Pb4Te2SeS in Cm | GGA-PBEsol | first-shell ⟨d⟩ at the Pb site: 3.494 Å
Pb3CGe2 in Cm | GGA-PBEsol (remark: doubtful: the result may have an error that comes from the set-up or the analysis) | first-shell ⟨d⟩ at the Pb site: 2.481 Å
Pb3Si2C3 in Pm | GGA-PBEsol | first-shell ⟨d⟩ at the Pb site: 2.548 Å